Task: estimate the DFT-PBEsol result for hexagonal Zr4C2SbTe (P-6m2).
Answer: V/N 17.6 Å^3/atom

Q: What does DFT (r2SCAN) give for HfMoC2 (R3m)?
A: The V/N is 11.4 Å^3/atom.

Q: What does SevenNet-0+D3(BJ) (machine-learned potential) give for Li2CdSiS2Te2 (Fmm2)?
A: The V/N is 24.0 Å^3/atom.

Q: What does DFT-PBEsol give for monoclinic Lu3HfPd4 (Cm)?
A: The V/N is 19.7 Å^3/atom.